Computed values

When HfP2S6 in Fdd2 (+1% biaxial strain in the (001) plane, other dimensions held) is calculated with GGA-PBEsol, the effective mass of electrons is 1.61 m0.
We ran GGA-PBEsol on ordered Sc0.75Al0.25N in I4/mmm (+0.5% (001) biaxial strain) and found that its strain along the (001) plane normal is -0.289 %.
We ran PBE+U on ordered Hf0.5Ti0.5O2 in I-4m2 (at p = 10 GPa) and found that its calculated lowest direct band-gap energy E_dir is 3.029 eV.
When V6FeGe in Pm-3 is calculated with MACE-MPA-0 (machine-learned potential), the heat of formation is -0.24 eV/atom.